{"compound": "Ru interstitial within a freestanding 2H-WS2 monolayer", "method": "rev-vdW-DF2", "remark": "its charges may be different centres", "equilibrium charge state at midgap [e]": 0.00}